Calculated properties

Within r²SCAN+rVV10, the (301) surface of Na2ZnSiTe4 (space group I-42m) is found to have a surface energy σ of 0.40 J m-2.
Within DFT-r2SCAN, a Ni7Pt(110) slab (space group Fm-3m, no. 225) is found to have a surface energy σ of 2.37 J m-2.